Calculated properties

Within r2SCAN, AgPd$_3$ [P6$_3$/mmc, No. 194] (remark: the magnetic order is undecided) is found to have a largest atom-resolved magnetic moment of 0.23 Bohr magnetons, a saturation magnetic polarisation J$_s$ of 0.12 T, an absolute spin polarisation at the Fermi level of 15 % and an energy change from FM to the most stable non-FM ordering of 1.1 meV per magnetic atom.
KCu6O8 [P42/nmc] was studied in r2SCAN (remark: the magnetic order is undecided), where its largest atom-resolved magnetic moment equals 0.42 Bohr magnetons, its saturation magnetic polarisation J$_s$ equals 0.00 T, its absolute spin polarisation at the Fermi level equals 0.00 % and its energy change from FM to the most stable non-FM ordering equals -1 meV per magnetic atom.
Within r2SCAN, CrZr2VN4 [Cm] is found to have a largest atom-resolved magnetic moment of 2.29 Bohr magnetons, a saturation magnetic polarisation J$_s$ of 0.31 T and an absolute spin polarisation at the Fermi level of 75 %.
Mn5FeCr6N12 [P4/mmm] was studied in r2SCAN, where its largest atom-resolved magnetic moment equals 3.30 Bohr magnetons and its energy change from FM to the most stable non-FM ordering equals -111 meV per magnetic atom.
Within r2SCAN, GaMnNi$_2$ [I4/mmm, No. 139] is found to have a largest atom-resolved magnetic moment of 3.62 Bohr magnetons, a saturation magnetic polarisation J$_s$ of 1.15 T, an absolute spin polarisation at the Fermi level of 2 % and an energy change from FM to the most stable non-FM ordering of 60 meV per magnetic atom. As measured, GaMnNi2 (Heusler, Fm-3m) has a saturation magnetisation of 0.603 T (290 K). As measured, GaMnNi2 (L2_1, Fm-3m) has an ordered moment of 2.74 μB (for Mn, extrapolated to 0 K by fit, polarised neutron scattering).
AsCo$_3$Mn$_2$ [P$\bar{3}$m1, No. 164] was studied in r2SCAN, where its largest atom-resolved magnetic moment equals 3.30 Bohr magnetons, its saturation magnetic polarisation J$_s$ equals 1.66 T, its absolute spin polarisation at the Fermi level equals 100 % and its energy change from FM to the most stable non-FM ordering equals 90 meV per magnetic atom.
Within r²SCAN+U, LiCo2O4 [Imma] is found to have a largest atom-resolved magnetic moment of 1.07 Bohr magnetons, a saturation magnetic polarisation J$_s$ of 0.00 T and an energy change from FM to the most stable non-FM ordering of -18 meV per magnetic atom.
O$_{23}$Ti$_{12}$ [C2/m, No. 12] was studied in r2SCAN (remark: the magnetic order is undecided), where its largest atom-resolved magnetic moment equals 0.30 Bohr magnetons, its saturation magnetic polarisation J$_s$ equals 0.04 T, its absolute spin polarisation at the Fermi level equals 38 % and its energy change from FM to the most stable non-FM ordering equals -1 meV per magnetic atom.
Within r²SCAN+U, Zn15Ni13Al2O30(OH)2 [Cm] is found to have a largest atom-resolved magnetic moment of 1.68 Bohr magnetons, a saturation magnetic polarisation J$_s$ of 0.04 T and an energy change from FM to the most stable non-FM ordering of -6 meV per magnetic atom.
CsEuF$_4$ [Pnma, No. 62] was studied in r2SCAN (remark: the magnetic order is undecided), where its largest atom-resolved magnetic moment equals 5.88 Bohr magnetons, its saturation magnetic polarisation J$_s$ equals 0.69 T and its energy change from FM to the most stable non-FM ordering equals 0.0 meV per magnetic atom.
Co$_4$LiO$_8$ [F$\bar{4}$3m, No. 216] was studied in r2SCAN, where its largest atom-resolved magnetic moment equals 0.49 Bohr magnetons, its saturation magnetic polarisation J$_s$ equals 0.28 T, its absolute spin polarisation at the Fermi level equals 100 % and its energy change from FM to the most stable non-FM ordering equals 17.2 meV per magnetic atom.
Ni$_5$Pr [P6/mmm, No. 191] was studied in r2SCAN (remark: 4f moments left out), where its largest atom-resolved magnetic moment equals 0.50 Bohr magnetons, its saturation magnetic polarisation J$_s$ equals 0.26 T, its absolute spin polarisation at the Fermi level equals 52 % and its energy change from FM to the most stable non-FM ordering equals 25 meV per magnetic atom.